tetragonal Ti29N35 (space group I4/m)
functional: DFT-r2SCAN
net moment: 0.00 μB per atom

orthorhombic Cs10P2Te3 (space group Cmmm)
functional: DFT-r2SCAN
bulk modulus: 12 GPa

trigonal Sc2Cs3Te4 (space group P-3m1)
functional: r2SCAN+rVV10
remark: with most of the surface rearranged
mean surface energy of the equilibrium shape: 0.27 J/m²
share of the equilibrium shape on its main form of face: 58 %
flatness of the equilibrium shape: 1.36
elongation of the equilibrium shape: 1
sphericity of the equilibrium shape: 0.88
formation energy of a 5 nm particle: -1.208 eV per atom

hexagonal Ir2Ba3O9 (space group P63/mmc)
functional: DFT-r2SCAN
volume: 15.0 Å³ per atom